Computed values

At the r2SCAN meta-GGA level, boundary diffusion of N in hcp Ru along the (10-12)[1-210] symmetric tilt boundary (remark: this method missed its lab check) shows an E_segr vs the solute in its ground-state site in bulk Ru (<0 = bound) of -1.07 eV.